Computed values

a-InGaZnO (In:Ga:Zn = 2:3:1), 12 Zn atoms, non-defective cell, melt-quench realization 8
functional: DFT-r2SCAN
remark: not checked against measurements; a learned potential made the glass
mean initial-state Zn 1s binding-energy shift (of the 10 bonded to 4 O, relative to the mean of all): -0.01 eV